{"formula": "rock-salt CdS", "sg": "Fm-3m", "case": "started as rocksalt", "xc": "LDA", "total energy per atom referenced to the zinc-blende (B3) structure [meV/atom]": 71.23}
{"formula": "silicon carbide (SiC)", "sg": "P63/mmc, #194", "xc": "revPBE", "remark": "doubtful: it includes the strain energy of another functional's geometry", "total energy per atom referenced to the zinc-blende (B3) structure [meV/atom]": 797.0}
{"formula": "gallium(III) phosphide (GaP)", "sg": "R-3m, #166", "xc": "MS2", "total energy per atom referenced to the zinc-blende (B3) structure [meV/atom]": 134.1}